According to DFT-PBEsol, a neutral Pt-on-Ti antisite in half-Heusler TiPtSn in F-43m (24-atom cell, from the pure elements) has a defect formation energy of 3.4 eV.

At the DFT-r2SCAN level, a neutral vacant Be site in trigonal BeMg₂S₂Se in P3m1, no. 156 (24-atom cell, from the pure elements) shows a defect formation energy of 4.0 eV.

At the MACE-MPA-0 (machine-learned potential) level, a neutral Zr vacancy in HfZrTiN3 in P3m1 (24-atom cell, from the pure elements) shows a defect formation energy of 2.6 eV.

According to DFT-PBEsol, a neutral native O interstitial in rutile TiO₂ in P4₂/mnm, no. 136 (24-atom cell, O-rich) has a defect formation energy of 1.8 eV.

At the DFT-PBE level, a neutral W-on-Al antisite defect in cubic WAl₁₂ in Im3̄, no. 204 (26-atom cell, Al-rich) shows a defect formation energy of 2.0 eV.

At the revPBE level, a neutral vacant As site (next to 1 Ga and 3 In) in rhombohedral ordered In₀.₅Ga₀.₅As in R3m, no. 160 (32-atom cell, from the pure elements) (remark: doubtful: it includes the strain energy of another functional's geometry) shows a defect formation energy of 1.9 eV.

According to DFT-PBEsol, the neutral N interstitial in tetragonal TaVC₂ in P4/mmm, no. 123 (32-atom cell, from the pure elements) has a defect formation energy of 3.6 eV.

According to DFT-PBEsol, the neutral H interstitial in rhombohedral Sb (32-atom cell, from the pure elements) has a defect formation energy of 1.0 eV.

At the DFT-r2SCAN level, a neutral vacant N site (site 1 of 7) in triclinic Hf₇ZrCN₇ in P1, no. 1 (32-atom cell, from the pure elements) (remark: doubtful: it includes the strain energy of another functional's geometry) shows a defect formation energy of 3.4 eV.

At the DFT-r2SCAN level, a neutral Al-on-Ga antisite defect (site 1 of 2) in monoclinic InGaAlAs₃ in Pm, no. 6 (24-atom cell, from the pure elements) (remark: doubtful: it includes the strain energy of another functional's geometry) shows a defect formation energy of -0.4 eV.

At the DFT-PBEsol level, a neutral vacant Pt site in moncheite (PtTe₂) (27-atom cell, Te-rich) shows a defect formation energy of 0.7 eV.

According to DFT (LDA), a neutral vacant Ti site (site 2 of 2) in monoclinic Ti₄MoN₅ in C2/m, no. 12 (30-atom cell, from the pure elements) (remark: doubtful: it includes the strain energy of another functional's geometry) has a defect formation energy of 3.7 eV.